The reaction O-H* + Zr(NMe2)4 → O-Zr(NMe2)3* + HNMe2 (first ligand exchange) on Si(100)-(2×1):OH,H (1 OH + 1 H per dimer, all OH on one side of the row) (1.18 nm² supercell) was studied in r²SCAN+rVV10 (remark: its k-points omit Γ, so the gap may be too wide), where its vacuum-aligned highest occupied eigenvalue of the initial slab equals -4.94 eV and its E_LUMO of the slab vs. vacuum (before the step) equals -3.39 eV. Within r²SCAN+rVV10, the reaction O-SiH(NMe2)2* + glycol → O-SiH(NMe2)(OCH2CH2OH)* + HNMe2 (co-reactant's ligand exchange; following O-H* + SiH(NMe2)3 → O-SiH(NMe2)2* + HNMe2; the grafted Si is bonded to one O of the surface) on α-cristobalite SiO2(101) with a single-silanol surface concentration of 4.9 × 10¹⁴ cm⁻² (1.63 nm² supercell) is found to have a vacuum-aligned highest occupied eigenvalue of the initial slab of -5.45 eV, an E_LUMO of the slab vs. vacuum (before the step) of -1.02 eV, a top of the slab's occupied states referenced to vacuum after the step once any gaseous product has left of -5.60 eV and an E_LUMO of the reacted slab vs. vacuum (any gas-phase product removed) of -0.95 eV.